First-principles data

ZrSnO4 (Cmmm), temperature: 300 | Boltzmann equation in r2SCAN | direction-averaged lattice contribution to the thermal conductivity at 300 K from Boltzmann transport theory at the r2SCAN level 29.51 W/m-K | lowest directional κL at 300 K (r2SCAN) 23.7 W/m-K | anisotropy factor κ_lat(max)/κ_lat(min) at T = 300 K from the BTE with the r2SCAN meta-GGA 1.66 | mean ratio of phonon line width to phonon frequency at 300 K (DFT-BTE, r2SCAN) 1.28 % | Wigner coherence term as a fraction of the total lattice thermal conductivity at 300 K (r2SCAN, Boltzmann transport) 1.14 %
ordered W0.5Mo1.5N3(11-23) (P63/mcm, hexagonal) | r²SCAN | specific surface energy 2.3 J m-2
Ac3NbO7 (Cmm2), (010) surface | r²SCAN | specific surface energy 1.1 J m-2
MnCo3(001) (P4/mmm, tetragonal) | r²SCAN | specific surface energy 2.3 J m-2
Li2ScMgSnSb (R3m, rhombohedral) | HSE06 | magnetization M 0.0 μ_B/atom
ordered LiIn0.5Al0.5 (R-3m, rhombohedral) | r²SCAN | heat of formation -0.3 eV atom⁻¹
Rb10Pt9S14 (R3m), (11-20) surface | r²SCAN | specific surface energy 0.7 J m-2
Al2TiO5 (Pnma, orthorhombic) | r²SCAN | volume per atom 10 A^3/atom
Ba4Bi2Cd2O10(O2) (P1, triclinic) | r2SCAN+rVV10 | volume per atom 16 A^3/atom
CaGeSeO6 (P-6c2, hexagonal) | r²SCAN | volume per atom 12 A^3/atom
ordered Sn0.375Ge0.5Si0.125 (Pmn21, orthorhombic) | r2SCAN+rVV10 | magnetization M 0.0 μ_B/atom
TiAs2Se2 (R-3m), spin-orbit: if heavy | anisotropic Eliashberg theory in r2SCAN (remark: relaxed again to a c axis 7% longer than its try's) | superconducting transition temperature from anisotropic Eliashberg theory in r2SCAN, including any correction for spin-orbit coupling 0.0 K
Tb2ScNi6Al9 (P6/mmm, hexagonal) | r²SCAN | r2SCAN resistivity of a square wire of width 8 nm at 300 K 20.6 μΩ cm
Sr2La2CdZnTl2 (P-4m2, tetragonal) | r²SCAN | G 23 GPa | modulus of elasticity 59 GPa
LiTaO2 (P63/mmc, hexagonal) | r²SCAN | BTE-calculated LTC along the a axis at 300 K using r2SCAN 36.02 W/m-K | κL along b at 300 K (r2SCAN, phonon BTE) 36.02 W/m-K | lattice contribution to the c-axis thermal conductivity at 300 K from Boltzmann transport theory at the r2SCAN level 8.01 W/m-K | mean free path above which phonons carry half of the heat at 300 K (Boltzmann transport, r²SCAN) 40.9 nm | mean κ_lat at 300 K with no phonon–isotope scattering (r2SCAN phonon BTE) 26.80 W/m-K | four-phonon (4ph) share of scattering among the phonons responsible for heat transport at 300 K from the Peierls–Boltzmann equation in r2SCAN 8.3 %
TcI3 (Pmmn, orthorhombic), gap: HSE06, wavelength: 589, thickness: 30 | r2SCAN+rVV10 with independent particles and HSE06's gap, where absorption reaches 1 per μm | absorption onset (α = 1 μm⁻¹) 1.43 eV